Calculated properties

PET-OMat-S (machine-learned potential) predicts that Zn2Si2PAs3 [C2, monoclinic] (+2% biaxial strain in the (001) plane) has an average volume per atom of 22.0 Å³/atom.